| Compound | Theory | Remark | Formation energy with CH4(g) and H2(g) as reference states [eV] |
|---|---|---|---|
| Rh(100) with adsorbed CHCHCCCHCHCC | r²SCAN+rVV10//rev-vdW-DF2 | the same calculation in rev-vdW-DF2 missed its lab check | 8.35 |